Calculated properties

tetragonal Sr2PdZnN (P4/mmm) was studied in HSE06, where its wavenumber of the lowest-lying optical phonon at the Brillouin zone centre (negative if imaginary) equals 43.85 cm^-1.
rhombohedral TlInCl3 (R3) (+0.75% biaxial strain in the (0001) plane) was studied in PBEsol, where its wavenumber of the lowest-lying optical phonon at the Brillouin zone centre (negative if imaginary) equals 31.42 cm^-1, its mean high-frequency relative permittivity equals 4.267 and its polarization-averaged long-wavelength refractive index equals 2.066.